First-principles data

| Formula | Space group | Functional | Result |
|---|---|---|---|
| HfAgAuIn | F-43m | DFT (r2SCAN) | single-crystal elastic constant C11 142 GPa; single-crystal elastic constant C12 129 GPa; single-crystal elastic constant C44 64.4 GPa |
| orthorhombic Ga5 Mg6 Sn1 | Cmmm | DFT (r2SCAN) | single-crystal elastic constant C44 17.3 GPa; single-crystal elastic constant C55 19.6 GPa; single-crystal elastic constant C66 24.4 GPa |
| orthorhombic La3 O8 Pb1 V1 | Cmcm | DFT (r2SCAN) | single-crystal elastic constant C11 189 GPa; single-crystal elastic constant C12 51.4 GPa; single-crystal elastic constant C13 76.8 GPa; single-crystal elastic constant C22 138 GPa; single-crystal elastic constant C23 63.7 GPa; single-crystal elastic constant C33 178 GPa |
| monoclinic Ag3 Al1 Sr2 | Cm | DFT (r2SCAN) | single-crystal elastic constant C46 6.6 GPa |
| orthorhombic Co1 Sc1 Zn1 | Imma | DFT (r2SCAN) | single-crystal elastic constant C44 64.8 GPa; single-crystal elastic constant C55 54.1 GPa; single-crystal elastic constant C66 46.3 GPa |
| tetragonal Nb1 Ni1 O6 Rh1 | P42nm | r²SCAN+U | single-crystal elastic constant C11 241 GPa; single-crystal elastic constant C12 171 GPa; single-crystal elastic constant C13 154 GPa; single-crystal elastic constant C33 346 GPa; single-crystal elastic constant C44 96.6 GPa; single-crystal elastic constant C66 185 GPa |
| tetragonal Al1 As1 Ni6 | P4/mmm | DFT (r2SCAN) | single-crystal elastic constant C11 286 GPa; single-crystal elastic constant C12 179 GPa; single-crystal elastic constant C13 156 GPa; single-crystal elastic constant C33 295 GPa; single-crystal elastic constant C44 115 GPa; single-crystal elastic constant C66 124 GPa |
| Ti4PTe5 | C2/m | DFT (r2SCAN) | single-crystal elastic constant C11 101 GPa; single-crystal elastic constant C12 22.0 GPa; single-crystal elastic constant C13 18.5 GPa; single-crystal elastic constant C22 120 GPa; single-crystal elastic constant C23 39.4 GPa; single-crystal elastic constant C33 108 GPa |
| Zr3Al5 | Cmcm | DFT (r2SCAN) | single-crystal elastic constant C11 209 GPa; single-crystal elastic constant C12 60.7 GPa; single-crystal elastic constant C13 70.8 GPa; single-crystal elastic constant C22 218 GPa; single-crystal elastic constant C23 58.2 GPa; single-crystal elastic constant C33 204 GPa |
| monoclinic Al7 La3 Pd4 | C2/m | DFT (r2SCAN) | single-crystal elastic constant C46 3.3 GPa |
| monoclinic O6 Ru1 Sc1 Sr2 | C2/m | DFT (r2SCAN) | single-crystal elastic constant C46 3.5 GPa |
| C22H15Cl2O6P | P1 | r²SCAN+rVV10 | single-crystal elastic constant C24 1.3 GPa; single-crystal elastic constant C25 -0.2 GPa; single-crystal elastic constant C26 2.5 GPa; single-crystal elastic constant C34 3.3 GPa; single-crystal elastic constant C35 -3.8 GPa; single-crystal elastic constant C36 1.7 GPa |
| monoclinic Nb1 Ni1 O4 | P2/c | r²SCAN+U | single-crystal elastic constant C11 272 GPa; single-crystal elastic constant C12 150 GPa; single-crystal elastic constant C13 147 GPa; single-crystal elastic constant C22 295 GPa; single-crystal elastic constant C23 89.8 GPa; single-crystal elastic constant C33 295 GPa |
| tetragonal Cu1 F1 Nb2 O6 Sr1 | I-4m2 | DFT (r2SCAN) | single-crystal elastic constant C11 215 GPa; single-crystal elastic constant C12 114 GPa; single-crystal elastic constant C13 67.0 GPa; single-crystal elastic constant C33 95.8 GPa; single-crystal elastic constant C44 36.8 GPa; single-crystal elastic constant C66 75.3 GPa |
| orthorhombic Ir1 Ni3 Sc4 | Pmmm | DFT (r2SCAN) | single-crystal elastic constant C44 42.1 GPa; single-crystal elastic constant C55 57.5 GPa; single-crystal elastic constant C66 59.1 GPa |
| cubic Laves phase YbFe2 | Fd-3m | DFT (r2SCAN) | single-crystal elastic constant C11 112 GPa; single-crystal elastic constant C12 51.1 GPa; single-crystal elastic constant C44 37.6 GPa |
| orthorhombic Ca4 Cu1 Zn3 | Pmm2 | DFT (r2SCAN) | single-crystal elastic constant C44 16.2 GPa; single-crystal elastic constant C55 20.7 GPa; single-crystal elastic constant C66 22.9 GPa |
| rhombohedral Hf6 N1 S1 | R-3 | DFT (r2SCAN) | single-crystal elastic constant C15 17.8 GPa |
| tetragonal Al7 Ga1 La2 | P4mm | DFT (r2SCAN) | single-crystal elastic constant C11 101 GPa; single-crystal elastic constant C12 55.5 GPa; single-crystal elastic constant C13 59.8 GPa; single-crystal elastic constant C33 119 GPa; single-crystal elastic constant C44 37.3 GPa; single-crystal elastic constant C66 47.6 GPa |
| monoclinic Bi1 K1 O8 W2 | C2/c | DFT (r2SCAN) | single-crystal elastic constant C11 116 GPa; single-crystal elastic constant C12 57.7 GPa; single-crystal elastic constant C13 75.0 GPa; single-crystal elastic constant C22 137 GPa; single-crystal elastic constant C23 78.5 GPa; single-crystal elastic constant C33 157 GPa |
| tetragonal Bi1 Cr1 Hf1 O6 | P42nm | r²SCAN+U | single-crystal elastic constant C11 242 GPa; single-crystal elastic constant C12 169 GPa; single-crystal elastic constant C13 139 GPa; single-crystal elastic constant C33 399 GPa; single-crystal elastic constant C44 94.9 GPa; single-crystal elastic constant C66 196 GPa |
| monoclinic Fe1 K1 S2 | C2/c | DFT (r2SCAN) | single-crystal elastic constant C44 5.6 GPa; single-crystal elastic constant C55 16.7 GPa; single-crystal elastic constant C66 10.5 GPa; single-crystal elastic constant C15 -2.4 GPa; single-crystal elastic constant C25 -2.0 GPa; single-crystal elastic constant C35 -9.2 GPa |
| monoclinic P2 S3 Sn1 Y6 | C2/m | DFT (r2SCAN) | single-crystal elastic constant C11 177 GPa; single-crystal elastic constant C12 34.1 GPa; single-crystal elastic constant C13 30.8 GPa; single-crystal elastic constant C22 140 GPa; single-crystal elastic constant C23 71.8 GPa; single-crystal elastic constant C33 148 GPa |
| monoclinic C10H5Ag2N3O4 | Cc | r²SCAN+rVV10 | single-crystal elastic constant C11 67.8 GPa; single-crystal elastic constant C12 22.9 GPa; single-crystal elastic constant C13 47.9 GPa; single-crystal elastic constant C22 35.8 GPa; single-crystal elastic constant C23 21.2 GPa; single-crystal elastic constant C33 41.3 GPa |
| Ca5PdGa2 | I4/mcm | DFT (r2SCAN) | single-crystal elastic constant C11 43.3 GPa; single-crystal elastic constant C12 36.5 GPa; single-crystal elastic constant C13 30.7 GPa; single-crystal elastic constant C33 40.9 GPa; single-crystal elastic constant C44 16.0 GPa; single-crystal elastic constant C66 25.1 GPa |
| triclinic Cu1 F6 Mo1 | P-1 | r²SCAN+U | single-crystal elastic constant C44 23.1 GPa; single-crystal elastic constant C55 42.9 GPa; single-crystal elastic constant C66 26.1 GPa; single-crystal elastic constant C14 12.4 GPa; single-crystal elastic constant C15 -6.9 GPa; single-crystal elastic constant C16 -2.8 GPa |
| monoclinic Au8 Cu2 Pt1 | C2/m | DFT (r2SCAN) | single-crystal elastic constant C11 205 GPa; single-crystal elastic constant C12 153 GPa; single-crystal elastic constant C13 129 GPa; single-crystal elastic constant C22 190 GPa; single-crystal elastic constant C23 152 GPa; single-crystal elastic constant C33 216 GPa |
| trigonal Ga2 Pd2 Y1 Zn1 | P-3m1 | DFT (r2SCAN) | single-crystal elastic constant C11 192 GPa; single-crystal elastic constant C12 96.9 GPa; single-crystal elastic constant C13 69.8 GPa; single-crystal elastic constant C33 127 GPa; single-crystal elastic constant C44 33.0 GPa; single-crystal elastic constant C14 33.7 GPa |
| Cu2Au3 | Immm | DFT (r2SCAN) | single-crystal elastic constant C11 186 GPa; single-crystal elastic constant C12 151 GPa; single-crystal elastic constant C13 141 GPa; single-crystal elastic constant C22 156 GPa; single-crystal elastic constant C23 146 GPa; single-crystal elastic constant C33 174 GPa |
| La5Sn | Cmmm | DFT (r2SCAN) | single-crystal elastic constant C44 23.2 GPa; single-crystal elastic constant C55 30.7 GPa; single-crystal elastic constant C66 16.9 GPa |
| triclinic Na2ZnU2(C2O4)6·4H2O | P-1 | r²SCAN+U | single-crystal elastic constant C44 18.9 GPa; single-crystal elastic constant C55 13.0 GPa; single-crystal elastic constant C66 13.7 GPa; single-crystal elastic constant C14 0.3 GPa; single-crystal elastic constant C15 -1.9 GPa; single-crystal elastic constant C16 -3.5 GPa |
| orthorhombic Ba1 La5 Zn6 | Cmmm | DFT (r2SCAN) | single-crystal elastic constant C44 29.9 GPa; single-crystal elastic constant C55 32.4 GPa; single-crystal elastic constant C66 17.2 GPa |